First-principles data

optB88-vdW predicts that Nb4Rh4SbAs3 [P-43m] has a ΔE<sub>f</sub> of -0.3 eV/atom.

PBEsol gives N<sub>4</sub>Nb<sub>2</sub>TiW [P3m1, No. 156] a single-crystal elastic constant C33 of 773.9 GPa, a single-crystal elastic constant C44 of 214.4 GPa, a ν (Hill average) of 0.230, a polycrystalline longitudinal sound velocity of 8.100 km/s, a transverse sound velocity v<sub>t</sub> of the polycrystalline aggregate of 4.795 km/s and a Debye temperature from elastic constants of 729.0 K.

r2SCAN gives Ge<sub>3</sub>Si<sub>3</sub>Sn<sub>2</sub> [Cm, No. 8] an average volume per atom of 24 Å³ per atom.

PBEsol predicts that Sc3InO [Pm-3m] has a ΔE<sub>f</sub> of -1.6 eV/atom.

HSE06 predicts that STeY<sub>2</sub> [R3m, No. 160] (remark: without LO-TO splitting) has a highest phonon wavenumber at q = 0 (without LO–TO splitting) of 306 cm^-1.

WC gives CoGaNi<sub>2</sub> [P4/mmm, No. 123] a net magnetic moment μ of 0.5 μB per atom.

r2SCAN+D3(BJ)-ATM+SOC predicts that AlBr<sub>6</sub>InRa [R3, No. 146] has an average volume per atom of 39 Å³ per atom.

HSE06 gives Li2BaCaAs2 [P-3m1] a lattice parameter a of 4.529 Å, a c-axis length of 7.961 Å, a density of 4.005 g/cm³, an average nearest-neighbour interatomic distance of 2.826 Å and a mean separation ⟨d⟩ between arsenic and its 3 closest neighbors of 2.632 Å.

r2SCAN predicts that CoTa<sub>2</sub>W [Fm-3m, No. 225] has a computed VBM–CBM gap of 0.0 eV.

HSE06 predicts that HfIn<sub>2</sub>Pt<sub>2</sub> [C2/m, No. 12] has a near-Fermi-level density of states (DOS, window half-width ≈ 0.4 eV) of 0.199 states/eV per atom and a mixing energy relative to Hf<sub>3</sub>Pt<sub>2</sub> and In<sub>3</sub>Pt<sub>2</sub> in the P-3m1 structure of -124.0 meV atom⁻¹.

HSE06 gives AsGaIn<sub>3</sub>P<sub>3</sub> [Cm, No. 8] (-2.4% biaxial strain in the (001) plane) a largest In–ligand distance in the first coordination shell of 2.595 Å and a strain perpendicular to the (001) plane of 2.020 %.

PBEsol predicts that InKS<sub>2</sub> [R3m, No. 160] has a ΔE<sub>f</sub> of -0.9 eV/atom.